Computed values

Crystal, Space group, Method, Result
orthorhombic Ag2 Se1 Te2 Ti1, #36, BEEF-vdW, cell volume per atom 31.0 Å^3/atom
monoclinic Al2 As5 Ga2 In1, #8, HSE06, calculated band-gap energy 1.53 eV